Simulation summary

SiCl4-adsorbed fluorinated α-Al2O3(1-102) slab with 8.2 terminal and 8.2 bridging F per nm², coverage 0.82 per nm², intact | ωB97M-V//r2SCAN+rVV10 (remark: not checked against measurements; the surface is metastable, as it has a lower form; at best metastable, as a reacted form is lower in r2SCAN+rVV10) | adsorption energy (negative if bound) -1.34 eV
SiH2Br2 adsorbed on Si-terminated hexagonal MoSi2(10-11) | RPBE//rev-vdW-DF2 (remark: the same calculation in rev-vdW-DF2 missed its lab check) | adsorption energy (negative if bound) 0.21 eV | formation energy (against HBr(g), SiH4(g) and H2(g)) -1.17 eV
atomic Cl adsorbed on dried amorphous SiO2, with strained, exposed Si and 1.4 free OH per nm², coverage 0.69 per nm² | RPBE-D3//r2SCAN+rVV10 (remark: the same calculation in r2SCAN+rVV10 missed its lab check; one small patch, and a learned potential made the glass; the surface is metastable, as it has a lower form) | adsorption energy (negative if bound) -1.11 eV | adsorption energy (against half a free Cl2 molecule) 0.19 eV
HCOOH adsorbed on a bare AlN(10-10) slab, coverage 1.08 per nm², intact | HSE06-D3//r2SCAN+rVV10 (remark: not checked against measurements; at best metastable, as a reacted form is lower in r2SCAN+rVV10) | adsorption energy (negative if bound) -2.57 eV